DFT results

formula; space group; theory; result; experimental value
Hg2CaSb; Cmcm; r2SCAN+rVV10; "ρ_calc 9.19 g/cm3; energy above the convex hull of competing phases 67 meV atom⁻¹; cohesive energy E_c 2.12 eV atom⁻¹; N(E_F) 0.29 per eV per atom"; -
MgSrGeF6; Pmn2_1; r2SCAN+rVV10; "ρ_calc 3.94 g/cm3; energy above the convex hull of competing phases 72 meV atom⁻¹; cohesive energy E_c 4.90 eV atom⁻¹"; -
Ga2AgLiTe4; I-4; DFT-r2SCAN; "ρ_calc 5.24 g/cm3; energy above the convex hull of competing phases 0 meV atom⁻¹; cohesive energy E_c 2.94 eV atom⁻¹"; -
PaLuO4; I4_1/amd; DFT-r2SCAN; "ρ_calc 10.37 g/cm3; energy above the convex hull of competing phases -126 meV atom⁻¹; cohesive energy E_c 7.66 eV atom⁻¹"; -
Mn2FeO4; C2/c; DFT-r2SCAN; ρ_calc 4.99 g/cm3; -
Cs2NaAlF6; Fm-3m; r2SCAN+rVV10; "ρ_calc 4.60 g/cm3; energy above the convex hull of competing phases 14 meV atom⁻¹"; -
IrNi2Hf3H3; C2/c; DFT-r2SCAN; "ρ_calc 13.41 g/cm3; cohesive energy E_c 5.27 eV atom⁻¹; N(E_F) 0.233 per eV per atom"; -
Nb3As7; Im-3m; DFT-r2SCAN; "ρ_calc 7.06 g/cm3; energy above the convex hull of competing phases 329 meV atom⁻¹; cohesive energy E_c 4.16 eV atom⁻¹; N(E_F) 0.99 per eV per atom"; -
TiNiBa2O6; R-3m; DFT-r2SCAN; "ρ_calc 6.20 g/cm3; energy above the convex hull of competing phases 56 meV atom⁻¹; cohesive energy E_c 5.67 eV atom⁻¹"; -
MgZrF6; R-3; DFT-r2SCAN; "ρ_calc 3.16 g/cm3; energy above the convex hull of competing phases -3 meV atom⁻¹; cohesive energy E_c 5.55 eV atom⁻¹"; -
GaCa6SiN2; Fm-3m; DFT-r2SCAN; "ρ_calc 2.72 g/cm3; cohesive energy E_c 3.71 eV atom⁻¹"; -
NaIn5Se4S4; F-43m; r2SCAN+rVV10; "ρ_calc 4.90 g/cm3; cohesive energy E_c 3.50 eV atom⁻¹"; -
CaSiB2O6; P1; DFT-PBE; "ρ_calc 3.00 g/cm3; energy above the convex hull of competing phases 90 meV atom⁻¹; cohesive energy E_c 6.42 eV atom⁻¹"; -
Na4Fe3O8; R-3m; r2SCAN+U; "ρ_calc 3.99 g/cm3; energy above the convex hull of competing phases 142 meV atom⁻¹"; -
SnTe; R3m; r2SCAN+rVV10; "ρ_calc 6.40 g/cm3; energy above the convex hull of competing phases -124 meV atom⁻¹; cohesive energy E_c 3.27 eV atom⁻¹"; "SnTe (Fm-3m): cohesive energy = 568 kJ/mol (heats of formation); SnTe (β, cubic, Fm-3m): density = 6.445 g/cm³"
K3SiCl6; P-1; r2SCAN+rVV10; "ρ_calc 1.89 g/cm3; energy above the convex hull of competing phases 52 meV atom⁻¹; cohesive energy E_c 3.43 eV atom⁻¹"; -